Simulation summary

(100) SrSnO2 surface in Pmmn, against: water by HSE06, as a correction to r²SCAN+rVV10 → HSE06 ionization potential 4.77 eV, electron affinity χ calculated with HSE06 2.99 eV
Cr2F5 in C2/c, (101) surface by HSE06, as a correction to r²SCAN+rVV10 (remark: about 0.3 eV more on a face of like energy; a learned potential puts a cut that couldn't be used 0.12 J/m² lower) → HSE06 ionization potential 6.46 eV, HSE06 electron affinity of the most stable surface 3.88 eV
(100) spinel mercury chromite surface by HSE06, as a correction to r²SCAN+rVV10 → HSE06 ionization potential 6.03 eV, HSE06 electron affinity of the most stable surface 3.62 eV
Cd2SnO4 in Pbam, (010) surface, against: CdS by HSE06, as a correction to r²SCAN+rVV10 → HSE06 ionization potential 6.90 eV, electron affinity χ calculated with HSE06 4.80 eV
(001) stannite Cu2CdSiTe4 surface in I-42m by HSE06, as a correction to r²SCAN+rVV10 → HSE06 ionization potential 4.94 eV, electron affinity χ calculated with HSE06 3.52 eV
(110) ordered In0.125Ga0.875Sb surface in F-43m by HSE06, as a correction to r²SCAN+rVV10 → HSE06 ionization potential 4.74 eV, HSE06 electron affinity of the most stable surface 3.93 eV
(110) zincblende indium arsenide surface by HSE06, as a correction to r²SCAN+rVV10 → HSE06 ionization potential 5.17 eV, HSE06 electron affinity of the most stable surface 4.57 eV; vs measured: ionisation energy 5.31 eV (single crystal, (110) face, 2.5e+15 carriers per cm³, 300 K, photoelectric emission), electron affinity 4.9 eV (single crystal, (110) face, photoelectric threshold minus gap)
(001) SbAsSe3 surface in Pnma by HSE06, as a correction to r²SCAN+rVV10 → HSE06 ionization potential 5.23 eV, electron affinity χ calculated with HSE06 4.37 eV
(21-34) La3ScO6 surface in R-3 by HSE06, as a correction to r²SCAN+rVV10 → HSE06 ionization potential 5.39 eV, HSE06 electron affinity of the most stable surface -0.29 eV
(130) Ca4N2S surface in Cmcm by HSE06, as a correction to r²SCAN+rVV10 → HSE06 ionization potential 3.54 eV, HSE06 electron affinity of the most stable surface 1.62 eV
(20-1) Cs4IrO4 surface in C2/m by HSE06, as a correction to r²SCAN+rVV10 → HSE06 ionization potential 2.14 eV, HSE06 electron affinity of the most stable surface -0.15 eV
MgIn2GeN4 in Pmn21, (010) surface, against: InP by HSE06, as a correction to r²SCAN+rVV10 (remark: about 0.3 eV less on a face of like energy) → HSE06 ionization potential 5.92 eV, electron affinity χ calculated with HSE06 3.82 eV